Formula, Case, Method, Remark, log base 10 of the number of barrier crossings per second per open site from the gas at 25 °C and 1 Torr, log base 10 of the number of barrier crossings per second per open site from the gas at 250 °C and 1 Torr, log base 10 of the number of barrier crossings per second per open site from the gas at 600 °C and 1 Torr, "log10 k (k in s⁻¹, reaction from the adsorbed state, 25 °C)", "log10 k (k in s⁻¹, reaction from the adsorbed state, 250 °C)"
(100) silicon with a 2×1 dimer reconstruction and every dimer atom singly F-terminated, "etch step (*O)2(*SiF)SiF + HF(g) → (*O)(*SiF)SiF2 + *OH (HF breaking the Si-O back bond; O inserted in two of its back bonds), periodic slab with a lateral area of 1.18 nm²", transition-state theory on HSE06-D3(BJ)//r2SCAN+rVV10 with a ωB97M-V cluster correction, r2SCAN+rVV10 missed its lab check on barriers, -7.8, -3.4, -1.0, -1.8, 4.1
a-SiO₂ (4.1 F/nm²), "etch step (*O)SiF3 + HF(g) → *OH + SiF4(g) (HF breaking the last Si-O back bond; once the site has reacted with 1 HF), four-coordinate Si site, Si-F = 1.56/1.57/1.57 Å and Si-O = 1.61 Å in the initial state, 1.61 Å bond dissociates, 1.45 nm² periodic cell", transition-state theory on rev-vdW-DF2//r2SCAN+rVV10, "r2SCAN+rVV10 missed its lab check on barriers; one patch of a glass that a learned potential made; one site of one small amorphous model; the surface is metastable, as it has a lower form", -9.6, -4.5, -1.7, -3.3, 3.0